First-principles data

When BaPd₂InSn (P4/nmm, no. 129) is calculated with r2SCAN, the orbital-resolved DOS at E_F for Ba 5d (eV⁻¹ per Ba atom) is 0.44, the orbital-resolved DOS at E_F for Pd 4d (eV⁻¹ per Pd atom) is 0.20, the orbital-resolved DOS at E_F for In 5s (eV⁻¹ per In atom) is 0.076, the orbital-resolved DOS at E_F for In 5p (eV⁻¹ per In atom) is 0.55, the orbital-resolved DOS at E_F for Sn 5s (eV⁻¹ per Sn atom) is 0.063 and the orbital-resolved DOS at E_F for Sn 5p (eV⁻¹ per Sn atom) is 0.53.
We ran r2SCAN on SrPdPtGa2 (P4/nmm) and found that its orbital-resolved DOS at E_F for Sr 4d (eV⁻¹ per Sr atom) is 0.49, its orbital-resolved DOS at E_F for Pd 4d (eV⁻¹ per Pd atom) is 0.24, its orbital-resolved DOS at E_F for Pt 5d (eV⁻¹ per Pt atom) is 0.49, its orbital-resolved DOS at E_F for Ga 4s (eV⁻¹ per Ga atom) is 0.070 and its orbital-resolved DOS at E_F for Ga 4p (eV⁻¹ per Ga atom) is 0.57.
When Hf₂Pd₃CuAl₂ (P3m1, no. 156) is calculated with r2SCAN, the orbital-resolved DOS at E_F for Hf 5d (eV⁻¹ per Hf atom) is 0.65, the orbital-resolved DOS at E_F for Pd 4d (eV⁻¹ per Pd atom) is 0.14, the orbital-resolved DOS at E_F for Cu 3d (eV⁻¹ per Cu atom) is 0.10 and the orbital-resolved DOS at E_F for Al 3p (eV⁻¹ per Al atom) is 0.34.
We ran r2SCAN on La2VN2 (C2/m) and found that its orbital-resolved DOS at E_F for La 5d (eV⁻¹ per La atom) is 0.63, its orbital-resolved DOS at E_F for La 4f (eV⁻¹ per La atom) is 0.12, its orbital-resolved DOS at E_F for V 3d (eV⁻¹ per V atom) is 0.89 and its orbital-resolved DOS at E_F for N 2p (eV⁻¹ per N atom) is 0.083.
When TiRh₂Pd (P4/mmm, no. 123) is calculated with r2SCAN, the orbital-resolved DOS at E_F for Ti 3d (eV⁻¹ per Ti atom) is 0.43, the orbital-resolved DOS at E_F for Rh 4d (eV⁻¹ per Rh atom) is 0.85 and the orbital-resolved DOS at E_F for Pd 4d (eV⁻¹ per Pd atom) is 0.45.
When BaRh₄Sn₆ (I-42m, no. 121) is calculated with r2SCAN, the orbital-resolved DOS at E_F for Ba 5d (eV⁻¹ per Ba atom) is 0.19, the orbital-resolved DOS at E_F for Rh 4d (eV⁻¹ per Rh atom) is 0.37, the orbital-resolved DOS at E_F for Sn 5s (eV⁻¹ per Sn atom) is 0.022 and the orbital-resolved DOS at E_F for Sn 5p (eV⁻¹ per Sn atom) is 0.22.
We ran r2SCAN on CoNiPd₂ (P-1, no. 2) and found that its orbital-resolved DOS at E_F for Co 3d (eV⁻¹ per Co atom) is 0.82, its orbital-resolved DOS at E_F for Ni 3d (eV⁻¹ per Ni atom) is 1.03 and its orbital-resolved DOS at E_F for Pd 4d (eV⁻¹ per Pd atom) is 0.50.
We ran r2SCAN on Sc₂MgAg (P4/mmm, no. 123) and found that its orbital-resolved DOS at E_F for Sc 3d (eV⁻¹ per Sc atom) is 1.22 and its orbital-resolved DOS at E_F for Ag 4d (eV⁻¹ per Ag atom) is 0.069.
When TbNiGe (Pnma, no. 62) is calculated with r2SCAN, the orbital-resolved DOS at E_F for Tb 5d (eV⁻¹ per Tb atom) is 0.52, the orbital-resolved DOS at E_F for Ni 3d (eV⁻¹ per Ni atom) is 0.67, the orbital-resolved DOS at E_F for Ge 4s (eV⁻¹ per Ge atom) is 0.021 and the orbital-resolved DOS at E_F for Ge 4p (eV⁻¹ per Ge atom) is 0.45.
When Fe6CoPt12 (R-3) is calculated with r2SCAN, the orbital-resolved DOS at E_F for Fe 3d (eV⁻¹ per Fe atom) is 0.87, the orbital-resolved DOS at E_F for Co 3d (eV⁻¹ per Co atom) is 0.97 and the orbital-resolved DOS at E_F for Pt 5d (eV⁻¹ per Pt atom) is 0.40.
When Ni4Cu4Ga (I4/mmm) is calculated with r2SCAN, the orbital-resolved DOS at E_F for Ni 3d (eV⁻¹ per Ni atom) is 0.82, the orbital-resolved DOS at E_F for Cu 3d (eV⁻¹ per Cu atom) is 0.12, the orbital-resolved DOS at E_F for Ga 4s (eV⁻¹ per Ga atom) is 0.065 and the orbital-resolved DOS at E_F for Ga 4p (eV⁻¹ per Ga atom) is 0.27.
We ran r2SCAN on MnPt₁₅Zn₄ (P4/mmm, no. 123) and found that its orbital-resolved DOS at E_F for Mn 3d (eV⁻¹ per Mn atom) is 0.27, its orbital-resolved DOS at E_F for Pt 5d (eV⁻¹ per Pt atom) is 0.83 and its orbital-resolved DOS at E_F for Zn 3d (eV⁻¹ per Zn atom) is 0.017.